With RPBE at r2SCAN's lattice, we obtain for interstitial Li in diamond cubic Si (Fd-3m) (charge +1, Td symmetry, atom: the defect's Li, with 10 Si as neighbours) a highest local vibrational mode (LVM) frequency with only this atom allowed to move (64-site supercell, single-k-point sampling) of 402 1/cm. With HSE06 at r2SCAN's lattice, we obtain for S on the N site in β-silicon nitride (charge +1, C3h symmetry, atom: the defect's S, with 3 Si as neighbours) an Einstein frequency along the stiffest axis (all other atoms fixed) of 503 1/cm. Calculations on C on O's site next to N on O's site in monoclinic HfO2 (P21/c) (charge +1, at a 3-fold site of O, C1 symmetry, atom: the defect's N, with 1 C and 3 Hf as neighbours) with r2SCAN meta-GGA yield an Einstein frequency along the stiffest axis (all other atoms fixed) of 996 1/cm, an Einstein wavenumber along the intermediate principal axis (all other atoms fixed) of 575 1/cm and an Einstein wavenumber along the softest principal axis (all other atoms fixed) of 396 1/cm. With RPBE at r2SCAN's lattice, we obtain for an O–P defect pair (O_C–P_C) in 4H-silicon carbide (4H polytype, charge +1, C1 symmetry, atom: the defect's O, with 2 Si as neighbours) an Einstein frequency along the stiffest axis (all other atoms fixed) of 736 1/cm.